crystal; system; theory; remark; result
baddeleyite-type hafnium oxide; vacancy-silicon pair (V_{O}–Si_{Hf}), charge +1, spin 1/2, on the O site with 3 Hf at a mean 2.08 Å, about C1 symmetry, nucleus: O with 1 Si at 1.72 Å and 3 Hf at 2.23 to 2.58 Å, 3.86 Å from the atom with the most spin; HSE06; this charge is never the stable one; "isotropic part of the ¹⁷O hyperfine tensor -20.8 MHz; ¹⁷O anisotropic HFCC A_aniso (A∥ = A_iso + 2A_aniso) -4.31 MHz; ¹⁷O quadrupole coupling constant -4.02 MHz; η 0.46; local spin population from Voronoi analysis 0.071 electrons; site-projected net spin of s character (PAW sphere) 0.002 electrons"
low quartz (silica); oxygen-germanium pair (Oᵢ–Ge_{Si}), charge +2, spin 1, about C1 symmetry, nucleus: O with 1 Si at 1.64 Å and 1 Ge at 1.72 Å, 2.61 Å from the atom with the most spin; HSE06; -; "isotropic part of the ¹⁷O hyperfine tensor -2.93 MHz; ¹⁷O anisotropic HFCC A_aniso (A∥ = A_iso + 2A_aniso) -1.77 MHz; ¹⁷O quadrupole coupling constant -6.50 MHz; η 0.45; local spin population from Voronoi analysis 0.016 electrons; site-projected net spin of s character (PAW sphere) 0.001 electrons"
zircon-type hafnium silicate; silicon–oxygen divacancy (V_{Si}–V_{O}), charge -1, spin 1/2, about C1 symmetry, nucleus: O with 2 Hf at 2.05 to 2.13 Å and 1 O at 2.22 Å, with the most spin; PBEsol on HSE06 geometries; this charge is never the stable one; "isotropic part of the ¹⁷O hyperfine tensor -44.0 MHz; ¹⁷O anisotropic HFCC A_aniso (A∥ = A_iso + 2A_aniso) -111 MHz; ¹⁷O quadrupole coupling constant -12.1 MHz; local spin population from Voronoi analysis 0.747 electrons"
monoclinic gallium oxide; nitrogen-nitrogen pair (N_{O}–N_{O}), charge +1, spin 1/2, on the O site with 3 Ga at a mean 1.87 Å and the O site with 3 Ga at a mean 1.87 Å, about C2h symmetry, nucleus: O with 3 Ga at 1.84 to 1.95 Å, 3.18 Å from the atom with the most spin, mean of 4 alike; PBEsol on HSE06 geometries; this charge is never the stable one; "isotropic part of the ¹⁷O hyperfine tensor -1.44 MHz; ¹⁷O anisotropic HFCC A_aniso (A∥ = A_iso + 2A_aniso) -3.40 MHz; ¹⁷O quadrupole coupling constant 5.24 MHz; local spin population from Voronoi analysis 0.020 electrons"